Task: estimate the r²SCAN+rVV10 result for the band of the O-H stretch of weakly hydrogen-bonded OH bonded to Si and Zn (one mode per cell) at the reacting site before the step Zn-O-H* + HfCl4 → Zn-O-HfCl3* + HCl (earlier: ZnMe2 binds at O-H and loses Me as CH4, then H2O replaces the grafted group's Me with OH, releasing CH4) on OH-terminated α-cristobalite SiO2(101) with 4.9 single Si-OH groups per nm² (slab model with a cell area of 1.6 nm²) (remark: not checked against measurements).
Answer: infrared intensity per cell for polarization perpendicular to the surface 1.1 km/mol

Task: estimate the rev-vdW-DF2 result for the band of the wag of BH2 bonded to two Si (mixed with the antisymmetric Si-B stretch of BH2 bonded to two Si; one mode per cell) at the reacting site after the step BH3(g) + H* → BH2* + H2(g) (at a surface Si atom) on Si(001)-2x1 with a chemisorbed H layer (slab model with a cell area of 2.4 nm²) (remark: not checked against measurements; other bonds also changed, which the equation doesn't show; the product may have lower forms).
Answer: infrared intensity per cell for polarization perpendicular to the surface 7.5 km/mol

Task: estimate the PBEsol result for the band of the bend of OH bonded to two Hf (mixed with the Hf-O stretch of OH bonded to two Hf; the 4th highest in wavenumber of 4 such; one mode per cell) at the reacting site after the step O-HfCl3* + H2O → O-HfCl2(OH)* + HCl (earlier: HfCl4 binds at O-H and loses Cl as HCl) on hydroxylated monoclinic HfO2(-111), with 2.3 terminal OH and 2.3 bridging OH per nm² (1.3 nm² cell) (remark: not checked against measurements; the product may have lower forms; rough, from few k-points).
Answer: IR intensity per cell summed over both in-plane directions 120 km/mol

Q: What does r²SCAN+rVV10 give for the band of the O-H stretch of weakly hydrogen-bonded OH bonded to Ga and In (one mode per cell) at the reacting site after the step O-SiH2(NEt2)* + H2O → O-SiH2(OH)* + HNEt2 (earlier: SiH2(NEt2)2 binds at O-H and loses NEt2 as HNEt2) on amorphous InGaZnO4 with 6.9 OH per nm² (1.2 nm² cell) (remark: not checked against measurements; one small patch, and a learned potential made the glass; the product may have lower forms)?
A: The infrared intensity per cell for polarization perpendicular to the surface is 35 km/mol.

Q: What does rev-vdW-DF2 give for the band of the skeletal bend at CH bonded to two C and Ru (mixed with the antisymmetric Ru-C stretch of CH bonded to two C and Ru; the 3rd highest in wavenumber of 4 such; 2 modes per cell) at the reacting site after the step RuCp2 → C10H9Ru* + H* (RuCp2 dissociates at a C-H bond of a ring) on bare (0001)-oriented Ru (slab model with a cell area of 1.0 nm²) (remark: not checked against measurements; the product may have lower forms)?
A: The infrared intensity per cell for polarization perpendicular to the surface is 0.1 km/mol.

Q: What does r²SCAN+rVV10 give for the band of the antisymmetric deformation of CH3 bonded to C (mixed with the scissor of CH2 bonded to C and N; 6 modes per cell) at the reacting site after the step O-H* + Hf(NEtMe)4 → O-Hf(NEtMe)3* + HNEtMe on Ge(100)-(2×1) surface made up of H–Ge–Ge–OH dimers with all OH groups on one side of the row (slab model with a cell area of 1.3 nm²) (remark: not checked against measurements; the product may have lower forms)?
A: The infrared intensity per cell for polarization perpendicular to the surface is 10 km/mol.

Q: What does r²SCAN+rVV10 give for the band of the rock of CH3 bonded to N (mixed with the rock of CH3 bonded to C; the 3rd highest in wavenumber of 3 such; 2 modes per cell) at the reacting site after the step Hf(NEtMe)4 → Hf(NEtMe)3* + NEtMe* on bare β-Si3N4(0001) (1.5 nm² cell) (remark: not checked against measurements; the product may have lower forms)?
A: The infrared intensity per cell for polarization perpendicular to the surface is 1.2 km/mol.

Q: What does r²SCAN+rVV10 give for the band of the skeletal bend at C bonded to two C, Mo and N (mixed with the Mo-C stretch of C bonded to two C, Mo and N; the highest in wavenumber of 3 such; one mode per cell) at the reacting site after the step aniline → NHPh* + H* (aniline dissociates at a bond to H) on bare (110)-oriented Mo (slab model with a cell area of 1.1 nm²) (remark: not checked against measurements; the product may have lower forms)?
A: The infrared intensity per cell for polarization perpendicular to the surface is 0.1 km/mol.

Q: What does r²SCAN+rVV10 give for the band of the C-C stretch of CH bonded to two C (the 2nd highest in wavenumber of 4 such; one mode per cell) at the reacting site after the step aniline → NHPh* + H* (aniline dissociates at a bond to H) on bare (0001)-oriented Co (slab model with a cell area of 0.8 nm²) (remark: not checked against measurements; the product may have lower forms)?
A: The infrared intensity per cell for polarization perpendicular to the surface is 0.0 km/mol.